{"compound": "reaction HCl* → Cl* + H* on Al/Sc-terminated Al3Sc(111) precovered with 8.6 Cl per nm²", "system": "cell cross-section 1.16 nm^2", "method": "r2SCAN+rVV10//rev-vdW-DF2", "remark": "the same calculation in rev-vdW-DF2 missed its lab check on clean surfaces' barriers", "activation barrier from the adsorbed reactant [eV]": 0.28, "reverse activation barrier from the separately adsorbed products [eV]": 1.87, "energy of the transition state relative to the gas-phase reactant [eV]": 0.06}
{"compound": "the reaction CHCHC(O)CHCHC* → CCHCHC(O)CHC* + H* on Mo(110)", "method": "r2SCAN+rVV10//rev-vdW-DF2", "remark": "the same calculation in rev-vdW-DF2 missed its lab check", "activation barrier from the adsorbed reactant [eV]": 0.76}
{"compound": "reaction Rh(EtCp)(cod)* → Rh(cyclo[C(CHCH3)CHCHCHCH])(cod)* + H* on Rh(111)", "system": "cod: 1,5-cyclooctadiene", "method": "r2SCAN+rVV10//rev-vdW-DF2", "remark": "the same calculation in rev-vdW-DF2 missed its lab check; the slab's lower magnetic state isn't used", "activation barrier from the adsorbed reactant [eV]": 0.25, "energy of the transition state relative to the gas-phase reactant [eV]": -1.71}
{"compound": "the reaction Mo(NH3)(CO)3* → Mo(NH2)(CO)3* + H* on Mo/N-terminated β-Mo2N(001)", "method": "rev-vdW-DF2", "remark": "this method missed its lab check", "activation barrier from the adsorbed reactant [eV]": 1.34}
{"compound": "SiBrCl3(ads) → SiCl3(ads) + Br(ads) on Si-terminated Mo5Si3(110)", "method": "optB88-vdW//rev-vdW-DF2", "remark": "the same calculation in rev-vdW-DF2 missed its lab check; DFT didn't follow the whole path", "activation barrier from the adsorbed reactant [eV]": 0.39, "energy of the transition state relative to the gas-phase reactant [eV]": -0.16}
{"compound": "elementary step CHNH* → CH* + NH* on Si-terminated RhSi(011) in the MnP structure (b < a < c setting)", "method": "rev-vdW-DF2", "remark": "this method missed its lab check", "activation barrier from the adsorbed reactant [eV]": 1.82}
{"compound": "the reaction Ru(C2H5)Cp(CO)* → Ru(C2H5)(Cp)* + CO* on Ru(10-11)", "method": "RPBE//rev-vdW-DF2", "remark": "a bond is so stretched that an adsorbate may be little more than its pieces; the barrier may be far too high, as the path may not begin at the reactant's lowest pose; the path may not begin at the reactant's pose", "activation barrier from the adsorbed reactant [eV]": 0.61}
{"compound": "reaction SiOH* → OH* + Si* on Si-terminated tetragonal MoSi2(112)", "method": "r2SCAN+rVV10//rev-vdW-DF2", "remark": "the same calculation in rev-vdW-DF2 missed its lab check; the surface itself rearranges", "activation barrier from the adsorbed reactant [eV]": 0.81}
{"compound": "reaction Ta(N(CH3)2)3N* → Ta(N(CH3)2)3* + N* on N-terminated ε-TaN(10-11)", "method": "optB88-vdW//rev-vdW-DF2", "remark": "the same calculation in rev-vdW-DF2 missed its lab check; a lower path, on which other bonds change too, may exist", "activation barrier from the adsorbed reactant [eV]": 2.06}
{"compound": "breakup of surface-bound SiH2I2 into surface-bound SiHI2 and H fragments on (021)-oriented, Si-terminated C49 TiSi2 (crystal axes chosen so that a < c < b)", "method": "RPBE//rev-vdW-DF2", "remark": "it probably has a faster way to split; the saddle is mainly another motion than the bond's breaking; further bonds break past the saddle; the reactant is unbound in this method, so this means little", "activation barrier from the adsorbed reactant [eV]": 0.40}
{"compound": "the reaction CH3CH(CH3)NH2* → CH3CH(CH3)NH* + H* on Ni/Si-terminated NiSi(111)", "method": "rev-vdW-DF2", "remark": "this method missed its lab check", "activation barrier from the adsorbed reactant [eV]": 0.77, "energy of the transition state relative to the gas-phase reactant [eV]": -0.80}
{"compound": "the reaction Ir(PF3)* → Ir* + PF3* on Si-terminated IrSi(011) (axes b < a < c)", "method": "r2SCAN+rVV10//rev-vdW-DF2", "remark": "the same calculation in rev-vdW-DF2 missed its lab check", "activation barrier from the adsorbed reactant [eV]": 1.99}
{"compound": "CH3CH(CH3)O loss from AlH2(CH3CH(CH3)O)* to give AlH2* + CH3CH(CH3)O* on Al3Ti(110) (Al-terminated)", "method": "r2SCAN+rVV10//rev-vdW-DF2", "remark": "the same calculation in rev-vdW-DF2 missed its lab check", "activation barrier from the adsorbed reactant [eV]": 0.52, "energy of the transition state relative to the gas-phase reactant [eV]": -2.14}
{"compound": "the reaction SiHF2* → SiF2* + H* on Ir(211)", "method": "r2SCAN+rVV10//rev-vdW-DF2", "remark": "the same calculation in rev-vdW-DF2 missed its lab check; the saddle is mainly another motion than the bond's breaking", "activation barrier from the adsorbed reactant [eV]": 0.06}
{"compound": "splitting of surface-bound HF into adsorbed fluorine and hydrogen atoms on Al-terminated CuAl2(001) in the θ phase", "method": "RPBE//rev-vdW-DF2", "remark": "the saddle is mainly another motion than the bond's breaking", "activation barrier from the adsorbed reactant [eV]": 0.01, "energy of the transition state relative to the gas-phase reactant [eV]": 0.01}
{"compound": "decomposition of B2* to 2 B* on Si-terminated TaSi2(10-12)", "method": "optB88-vdW//rev-vdW-DF2", "remark": "the same calculation in rev-vdW-DF2 missed its lab check; the surface itself rearranges; a lower path, on which other bonds change too, may exist", "activation barrier from the adsorbed reactant [eV]": 0.95}
{"compound": "SiBrCH3(ads) → CH3(ads) + SiBr(ads) on Si-terminated t-WSi2(112)", "method": "rev-vdW-DF2", "remark": "this method missed its lab check; a much lower path may exist", "activation barrier from the adsorbed reactant [eV]": 1.31}
{"compound": "cyclo[CH(SiCl2)CHCHCHCH]_ads → cyclo[CH(SiCl)CHCHCHCH]_ads + Cl_ads at the Co/Si-terminated CoSi2(110) surface", "method": "optB88-vdW//rev-vdW-DF2", "remark": "the same calculation in rev-vdW-DF2 missed its lab check", "activation barrier from the adsorbed reactant [eV]": 0.22}
{"compound": "the reaction ZnCl2* → ZnCl* + Cl* on Ni(111)", "method": "RPBE//rev-vdW-DF2", "activation barrier from the adsorbed reactant [eV]": 0.10, "energy of the transition state relative to the gas-phase reactant [eV]": -0.46}